Calculated properties

compound & case & functional & remark & result \\
\hline
Co_Si at the (211) twin boundary in C11b WSi$_2$ & solute coverage of one atom per 0.85 nm² & PBEsol & not checked against measurements; the solute relaxes over 1 Å off that site & segregation energy from a substitutional site in bulk WSi2 (negative if bound) (most stable site) -2.46 eV \\
Mg occupying Si sites at the coincidence-lattice interface of tetragonal WSi$_2$(110) against Ti-terminated TiN(111) & solute occupying the most open Si site, one per 0.71 nm², surface cells matched 4:9, rotated by 0.2°, TiN strained 1.2% and 0.4% & r²SCAN & not checked against measurements; an idealized interface, with no sites tried inside the TiN & segregation energy from a substitutional site in bulk WSi2 (negative if bound) 0.19 eV \\